DFT results

Task: estimate the DFT-r2SCAN result for N on O's site with added F near the interface of amorphous SiO2 on amorphous InGaZnO4 (model 2) (in the amorphous InGaZnO4, 3.5 Å away from interface 1) (remark: one site in one model; includes a wider rearrangement of the stack; an unsure charge correction; not checked against measurements).
Answer: binding energy (positive if bound) relative to a free F atom (Fermi level at the VBM of amorphous InGaZnO4) 8.21 eV and binding energy (positive if bound) relative to a free F atom (Fermi level at mid-gap of amorphous InGaZnO4) 5.35 eV